Simulation summary

[LDA] GaAlSe3, sheet: CBM depth below vacuum = 4.3 eV
[BEEF-vdW] LaAuIn3 (space group Fmm2): cell volume per atom = 27 Å3/atom
[r²SCAN] tantalum indium selenide Ta3In2Se6 (space group R32), (10-11) surface, 10.1 Å film (remark: doubtful: it includes the strain energy of another functional's geometry): surface energy per unit area = 0.9 J m⁻²
[HSE] Na3HCl2 (space group P-3m1): lattice parameter a = 3.845 Å, lattice constant c = 9.410 Å, D_calc = 1.942 g/cm^3, average nearest-neighbor distance ⟨d_NN⟩ = 2.690 Å, average nearest-neighbor distance around Cl (CN = 6) = 2.781 Å